Calculated properties

[ωB97M-V//ωB97X-D3(BJ)] gas-phase dissociative ionization e⁻ + AlMe2(iPr-amd) → AlMe(iPr-amd) + CH3⁺ + 2 e⁻, iPr-amd: N,N'-diisopropylacetamidinato (remark: not checked against measurements): thermochemical threshold energy at 0 K = 13.55 eV
[r2SCAN on HSE06 geometries] α-alumina, C_Al-Cl_O associate, charge +1, spin 1/2, about C1 symmetry, nucleus: Al with 6 O at 1.85 to 2.17 Å, 2.8 Å from the atom with the most spin (remark: the isotropic part lacks core polarization): isotropic ²⁷Al hyperfine coupling a = 12.2 MHz, axial ²⁷Al hyperfine coupling b (A∥ = a + 2b) = 1.21 MHz
[r2SCAN+rVV10] slab model of the orthorhombic Pca21 HfO2 (010) surface (free-standing, 6 cation layers), polar axis along c, 2 NH3 adsorbed on each surface per 26 Å² cell (remark: not checked against measurements): surface energy (mean of both faces, relative to the crystal and free NH3 at 0 K) = 0.51 J/m², energy relative to the bulk monoclinic (P21/c) phase and free NH3 at 0 K = 185.3 meV per cation
[HSE06+D3(BJ)//r2SCAN+rVV10] 4-atom indium cluster supported on monolayer PtSe2 in the 1T phase, before reaction with the surface (remark: the same calculation in r2SCAN+rVV10 missed its lab check; the program warned about an electronic state): energy of the heaped or upright form less the flat-lying form = 0.71 eV
[HSE06+D3(BJ)] an O vacancy near the interface of amorphous HfO2 on monolayer WSe2, 3.2 Å into the amorphous HfO2 from interface 1, at a site bonded to 3 Hf (remark: one site in one model; the defect moves or rebonds away from this site): net spin moment (charge state +2) = 0.00 μB, shortest distance across the vacancy, Hf-Hf (charge state +2) = 3.46 Å
[PBE0-D3(BJ)/SMD//B3LYP-D4 with no outer waters and a literature proton hydration energy] aqueous reduction half-cell reaction [Sn(C6H6O7)(OH)2(H2O)2] + 2 e⁻ ⇌ [Sn(C6H4O7)(H2O)]²⁻ + 3 H2O, ligand, in any protonation state: citrate (remark: the same calculation in ωB97M-V/SMD missed its lab check; the method's mean absolute error on like measurements is 0.38 V): standard reduction potential vs SHE = 0.09 V
[HISS] anatase (titanium dioxide), V_Ti defect, overall spin moment 1 μB when the defect charge is -3, 0 μB when it is -4 (remark: one charge is never the lowest (negative U); the host also self-traps holes; from an extrapolated curve; such barriers missed their lab check, and real ones can be far lower): classical capture barrier from the configuration-coordinate curves (hole capture at charge -4) = 0.00 eV
[r2SCAN on HSE06 geometries] β-silicon nitride, Nb_Si defect, charge -1, spin 1, about Cs symmetry, nucleus: Si with 4 N at 1.67 to 1.76 Å, 3.02 Å from the atom with the most spin, mean of 2 alike (remark: the isotropic part lacks core polarization): isotropic ²⁹Si hyperfine coupling a = -11.5 MHz, axial ²⁹Si hyperfine coupling b (A∥ = a + 2b) = 0.53 MHz
[PBEsol (partly with r2SCAN force constants) + T-matrix and Boltzmann transport] indium arsenide, vanadium substitutional on In, charge q = 0, 2S = 2 (remark: the same calculation in r2SCAN missed its lab check; leaves out scattering by the defect's spin or reorientation; the host's gap nearly or wholly closes in this functional): lattice thermal conductivity at 300 K (1e17 defects/cm³) = 20.8 W/(m K), lattice thermal conductivity at 300 K (1e18 defects/cm³) = 20.7 W/(m K), lattice thermal conductivity at 300 K (1e19 defects/cm³) = 19.7 W/(m K), lattice thermal conductivity at 300 K (1e20 defects/cm³) = 14.8 W/(m K), lattice thermal conductivity at 300 K (1e21 defects/cm³) = 7.35 W/(m K)
[TASK on r2SCAN geometries] BAs (F-43m) with Te on 1.56% of the As sites (5.7×10²⁰ cm⁻³), periodic array of neutral dopants, at the undoped r2SCAN lattice, no spin-orbit coupling (remark: not checked against measurements): shift of the valence band edge on doping (aligned at the host's cores) = -0.028 eV, spectral weight kept by the valence band edge = 100 %, share of the valence band edge on Te = 0.9 %, shift of the conduction band edge on doping (aligned at the host's cores) = -0.064 eV, spectral weight kept by the conduction band edge = 99 %, share of the conduction band edge on Te = 4.4 %
[ωB97M-V/SMD//B3LYP-D4 with no outer waters] [Pt(C6H5N3)(OH)4(H2O)] in water, octahedral, singlet, ligand bound by 1 ring N, protonated at ring N; ligand, in any protonation state: benzotriazole: intrinsic atomic orbital charge on Pt = 1.71 e, intrinsic atomic orbital charge on the benzotriazole ligand = 0.29 e, mean intrinsic atomic orbital charge per hydroxide ligand = -0.55 e, intrinsic atomic orbital charge on the water ligand = 0.20 e, intrinsic atomic orbital charge on the most positive H = 0.448 e
[HSE06 on r2SCAN geometries] amorphous oxide of Ga and Zn in the atomic ratio 1:5, O atom (bonded to 1 Ga and 2 Zn; 3.36 Å from the defect) at an O vacancy (charge 0; the missing O was bonded to 4 Zn; nearest metals Zn at 1.5 Å, Zn at 1.8 Å, Zn at 1.9 Å, Zn at 2.5 Å and Zn at 3.3 Å) (remark: such values missed their lab check; a learned potential made the glass): quadrupole coupling C_Q of ¹⁷O = 6.14 MHz
[LAK on r2SCAN geometries] amorphous In-Ga-Zn oxide (In:Ga:Zn = 2:1:3), In atom (bonded to 5 O at 2.05 to 2.20 Å), defect-free, quenched sample 6 (remark: such values missed their lab check, which had only other elements; a learned potential made the glass): quadrupole coupling C_Q of ¹¹⁵In = 205 MHz
[r2SCAN+rVV10] dimer-reconstructed Si(100)-(2×1) surface with each dimer atom capped by one Cl, etch step (*Si)2(*SiCl)SiCl + Br(g) → Si-Br-Si, with the radical bridging the two atoms whose bond has parted (Br• breaking the Si-Si dimer bond), surface unit cell of 1.18 nm² (remark: not checked against measurements; its electronic state is in doubt; other bonds change too; without the halogen atom's spin-orbit coupling): reaction energy (from the separated reactants to the product) = -0.98 eV
[r2SCAN] boron nitride (F-43m), C_N-S_N associate, charge 0, atom: C with 4 B at 1.54 to 1.56 Å, part of the defect: Bader charge of C (ground state) = -2.44 e
[r2SCAN+rVV10] extra hydrogen atom in an interstitial position near the boundary between SiO2 (amorphous) and MoS2 (monolayer), interface 1, 0.4 Å deep in monolayer MoS2, binds 1 O when in charge state +1 and 1 S when in charge state -1 (remark: one site in one model; includes a wider rearrangement of the stack; its depth differs with its charge; the same calculation in HSE06 missed its lab check): transition level above valence band of monolayer MoS2 (+1/0) = 1.49 eV
[RPBE//rev-vdW-DF2] Rh(CO)2* dissociation to Rh(CO)* and CO* on Al–Rh-terminated RhAl(110) with an adlayer of 11.9 Al atoms nm⁻², 1.01 nm² surface supercell (remark: the barrier may be too high, as the path starts above the reactants' lowest state): activation barrier from the adsorbed reactant = 1.01 eV, energy of the transition state less that on the clean surface, both relative to the gas = -0.18 eV
[CCSD(T) with measured sublimation enthalpies and rev-vdW-DF2's formation energy of the solid] reaction Ti(C6H6)2(g) + 3/2 SiH3Cl(g) → TiSi(s) + 2 C6H6(g) + 1/2 SiHCl3(g) + 2 H2(g): reaction enthalpy at 298 K = -1.71 eV
[r2SCAN+rVV10//rev-vdW-DF2] reaction Mo(C6H6)2* → Mo(cyclo[CCHCHCHCHCH])(C6H6)* + H* on Si-terminated tetragonal MoSi2(112) precovered with 1.2 C6H6 per nm², 1.65 nm² surface supercell (remark: the same calculation in rev-vdW-DF2 missed its lab check on clean surfaces' barriers; an adsorbed state may be short-lived): activation barrier from the adsorbed reactant = 1.14 eV
[HSE06] ordered Hf0.5Zr0.5O2 (Pc), C_O-Ti_Hf associate, polar orthorhombic phase, Hf and Zr in alternate (001) planes, charge +1, spin 1/2, on the O site with 2 Hf and 1 Zr at a mean 2.11 Å, about C1 symmetry, nucleus: Hf with 6 O at 2.10 to 2.29 Å and 1 C at 2.29 Å, 2.29 Å from the atom with the most spin (remark: hardly checked against measurements for such a metal; this charge is never the stable one; the isotropic part lacks core polarization): principal ¹⁷⁷Hf hyperfine value (smallest in size) = 48.8 MHz, principal ¹⁷⁷Hf hyperfine value (middle in size) = 50.4 MHz, principal ¹⁷⁷Hf hyperfine value (largest in size) = 74.5 MHz
[r2SCAN] alpha-tellurium dioxide, Ag_Te defect (remark: the spin is unsure): unpaired electrons (charge +1) = 0.0, unpaired electrons (charge -1) = 0.0, unpaired electrons (charge -2) = 1, unpaired electrons (charge -3) = 0.0, local moment on the Ag atom (charge -2, in its PAW sphere) = 0.42 μB
[r2SCAN] Ni at the coincidence-site interface formed by joining Rh(111) to Ti(0001), most open Rh lattice site, one substitutional solute per 1.00 nm² of interface, 16:13 surface-cell coincidence, 13.9° rotation between lattices, Ti strain 1.6% / 1.6% (remark: not checked against measurements; an idealized interface, with no sites tried inside the Ti; a lower structure may exist): segregation energy from a substitutional site in bulk Rh (negative if bound) = 0.11 eV
[harmonic transition-state theory on optB88-vdW//rev-vdW-DF2] the reaction MoO2I2* → MoOI2* + O* on Mo(321) precovered with 16.2 B per nm², 1.11 nm² cell (remark: the same calculation in rev-vdW-DF2 missed its lab check on clean surfaces' barriers; it may split as it lands; the saddle has no imaginary mode on a rigid slab; the surface itself rearranges; the search may have missed a lower arrangement of the layer; may be too fast, as any rise to the separated fragments isn't counted): log10 of the forward rate constant in s⁻¹ (200 °C) = 3.8, log10 of the forward rate constant in s⁻¹ (300 °C) = 5.3, log10 of the forward rate constant in s⁻¹ (400 °C) = 6.4
[RPBE at r2SCAN's lattice] hexagonal La2O3 (P-3m1), Al on La's site next to a vacancy of O, charge 0, at a 4-fold site of O, C1 but nearly Cs symmetry, local vibrational mode: the 2nd highest of 2 (remark: its lab check passed, but had no case like this; may lie within the host's longitudinal optical band): harmonic wavenumber = 548 cm-1